Calculated properties

Calculations on a sheet of VCl3 (+1.5% biaxial strain in its plane) with DFT (PBEsol) yield a density of states within about 0.2 eV of the Fermi level of 1.024 states/eV per atom, a spin polarisation near the Fermi level of 100 %, a largest spin moment on one atom of 1.791 μB, an energy relative to the unstrained cell of 1.034 meV/atom and a mean in-plane stress, positive in tension of 0.390 N/m.

Calculations on TaCoNi2Al2 [Amm2] with AM05 yield a density of states within about 0.2 eV of the Fermi level of 0.570 states/eV per atom.

With DFT (PBE), we obtain for Hf3Ru3As2P [P-6] (+3% (11-20) biaxial strain, out-of-plane dimension fixed) a density of states within about 0.2 eV of the Fermi level of 0.554 states/eV per atom.

With DFT (PBEsol), we obtain for a sheet of MoSnSSe3 a density of states within about 0.2 eV of the Fermi level of 0.452 states/eV per atom.

Calculations on AsGaSe2Te [R3m] with optB88-vdW yield a density of states within about 0.2 eV of the Fermi level of 0.147 states/eV per atom.

With DFT (PBEsol), we obtain for Sr2Cu3O5 [Immm] (under biaxial strain of -2% in the (100) plane) a density of states within about 0.2 eV of the Fermi level of 0.409 states/eV per atom, an energy relative to the unstrained cell of 10.00 meV/atom and a mean in-plane stress, positive in tension of -6.657 GPa.

With DFT (PBEsol), we obtain for TaWNi6 [P-6m2] a density of states within about 0.2 eV of the Fermi level of 0.622 states/eV per atom.

With optB86b-vdW, we obtain for MnFeCo2Ni4 [Pmm2] a density of states within about 0.2 eV of the Fermi level of 0.987 states/eV per atom, a spin polarisation near the Fermi level of -9.02 % and a largest spin moment on one atom of 2.970 μB.

Calculations on gold [Im-3m] with DFT (PBE) (remark: doubtful) yield a density of states within about 0.2 eV of the Fermi level of 0.294 states/eV per atom.

Calculations on CuInO2 [P3m1] (at 4 GPa) with r2SCAN meta-GGA yield a density of states within about 0.2 eV of the Fermi level of 0.405 states/eV per atom and a mean Fermi velocity of 1.951 10⁵ m/s.

With WC, we obtain for Sr2TiNbO6 [P4/mmm] a density of states within about 0.2 eV of the Fermi level of 0.208 states/eV per atom.

Calculations on FeB-type titanium monosilicide (ε = +2.4% along [001], all other strain components zero) with vdW-DF-C09 yield a density of states within about 0.2 eV of the Fermi level of 0.322 states/eV per atom.

Calculations on Ni2GaBi [Pmn21] with LAK yield a density of states within about 0.2 eV of the Fermi level of 0.585 states/eV per atom.

Calculations on GaAlNAs [R3m] with PBE+D3(BJ) yield a density of states within about 0.2 eV of the Fermi level of 0.152 states/eV per atom and a mean Fermi velocity of 4.806 10⁵ m/s.

With DFT (PBE), we obtain for CoAuSn8 [C222] a density of states within about 0.2 eV of the Fermi level of 0.381 states/eV per atom.

With PBE+D4, we obtain for Zintl phase sodium thallide a density of states within about 0.2 eV of the Fermi level of 0.390 states/eV per atom and a mean Fermi velocity of 6.890 10⁵ m/s.

Calculations on Cu2FeSnS4 [I-42m] (+3% uniaxial strain along [110]) with DFT-LDA yield a density of states within about 0.2 eV of the Fermi level of 0.449 states/eV per atom, a spin polarisation near the Fermi level of -35.72 %, a largest spin moment on one atom of 2.801 μB, an energy relative to the unstrained cell of 3.548 meV/atom and a uniaxial stress, positive in tension of 2.038 GPa.

With DFT (PBE), we obtain for TaTi3Si4 [Pmmm] (-3% uniaxial strain along [001]) a density of states within about 0.2 eV of the Fermi level of 0.601 states/eV per atom.

Calculations on hexagonal zirconium monophosphide with DFT (PBE) yield a density of states within about 0.2 eV of the Fermi level of 0.280 states/eV per atom.

With PW91, we obtain for FeCoPtNi [Pmmm] (-0.8% biaxial strain in the (001) plane) a density of states within about 0.2 eV of the Fermi level of 0.676 states/eV per atom, a mean Fermi velocity of 3.503 10⁵ m/s, a spin polarisation near the Fermi level of -43.74 %, a largest spin moment on one atom of 2.922 μB, an energy relative to the unstrained cell of 1.023 meV/atom and a mean in-plane stress, positive in tension of -1.945 GPa.

Calculations on Cd2SSe [R-3m] with LDA (VWN) yield a density of states within about 0.2 eV of the Fermi level of 0.158 states/eV per atom and a mean Fermi velocity of 3.620 10⁵ m/s.

Calculations on Be [P63/mmc] (+1.6% biaxial strain in the (0001) plane, other dimensions held) with DFT (PBE) yield a density of states within about 0.2 eV of the Fermi level of 0.060 states/eV per atom, an energy relative to the unstrained cell of 4.744 meV/atom and a mean in-plane stress, positive in tension of 5.839 GPa.

With DFT (PBEsol), we obtain for InGaSb2 [P63mc] (at 2 gigapascals) a density of states within about 0.2 eV of the Fermi level of 0.485 states/eV per atom.

Calculations on copper(II) oxide [P42/mmc] (under biaxial strain of +1.6% in the (001) plane) with PBE+D3 yield a density of states within about 0.2 eV of the Fermi level of 0.544 states/eV per atom and a mean Fermi velocity of 3.039 10⁵ m/s.

With DFT (PBEsol), we obtain for TaSiC2 [P-4m2] a density of states within about 0.2 eV of the Fermi level of 0.507 states/eV per atom and a mean Fermi velocity of 4.174 10⁵ m/s.

With MS2, we obtain for Zr2NbN3 [P-3m1] a density of states within about 0.2 eV of the Fermi level of 0.358 states/eV per atom.

With DFT (PBE), we obtain for Ba2BiTaO6 [P4/mmm] a density of states within about 0.2 eV of the Fermi level of 0.083 states/eV per atom.

Calculations on In3NPAs [P3m1] with r2SCAN meta-GGA yield a density of states within about 0.2 eV of the Fermi level of 0.093 states/eV per atom.

Calculations on TiVSi4 [Amm2] (+3.6% biaxial strain in the (001) plane) with DFT (PBE) yield a density of states within about 0.2 eV of the Fermi level of 0.532 states/eV per atom.

Calculations on CoAuInBi [Pmn21] (sheared by +3% between the [001] and [010] axes) with DFT-LDA yield a density of states within about 0.2 eV of the Fermi level of 0.630 states/eV per atom.

With DFT (PBE), we obtain for YPd3Ge [P4mm] (under biaxial strain of +3% in the (001) plane) a density of states within about 0.2 eV of the Fermi level of 0.580 states/eV per atom, an energy relative to the unstrained cell of 9.862 meV/atom and a mean in-plane stress, positive in tension of 2.688 GPa.

With WC, we obtain for AlB2-type yttrium diboride (under biaxial strain of +1.6% in the (0001) plane) a density of states within about 0.2 eV of the Fermi level of 0.320 states/eV per atom and a mean Fermi velocity of 6.020 10⁵ m/s.